DFT results

When a neutral W vacancy (next to 3 Se and 3 Te) in W3MoSe5Te3 (P1) (24-atom cell, from the pure elements) is calculated with LDA (remark: doubtful: it includes the strain energy of another functional's geometry), the formation energy is 3.33 eV. We ran MACE-MPA-0 (machine-learned potential) on the neutral C interstitial in YTa2N4 (Cmcm, No. 63) (42-atom cell, chemical potentials of the pure elements) and found that its formation energy is 3.23 eV. We ran MACE-MPA-0 (machine-learned potential) on a neutral Y vacancy in Y2ScGa9 (P4/mmm, No. 123) (48-atom cell, chemical potentials of the pure elements) and found that its formation energy is 2.66 eV. We ran r2SCAN+SOC on neutral interstitial Cu in Au8CuIn2 (Immm, No. 71) (33-atom cell, chemical potentials of the pure elements) (remark: doubtful: it includes the strain energy of another functional's geometry) and found that its formation energy is 0.23 eV.